Computed values

compound  symmetry  system  theory  result
cubic diamond (carbon)  -  substitutional gold, charge -1, spin 1, about C3v symmetry, nucleus: C with 4 C at 1.48 to 1.57 Å, 2.55 Å from the atom with the most spin, mean of 3 alike  DFT-HSE06  isotropic ¹³C hyperfine coupling constant 5.34 MHz; b(¹³C) (where A∥ = a + 2b) 0.74 MHz; site spin magnetisation (Voronoi-cell integration) 0.015 electrons; site-projected net spin of s character (PAW sphere) 0.001 electrons; atomic p spin population ρ<sub>p</sub> (PAW sphere) 0.004 electrons
3C-SiC  F-43m  Ni on Si's site, 3C polytype, charge -1, spin 3/2, about Td symmetry, nucleus: C with 4 Si at 1.88 to 1.90 Å, 4.76 Å from the atom with the most spin, mean of 12 alike  DD-PBE0 on HSE06 geometries  isotropic ¹³C hyperfine coupling constant 3.74 MHz; b(¹³C) (where A∥ = a + 2b) 0.77 MHz; site spin magnetisation (Voronoi-cell integration) 0.018 electrons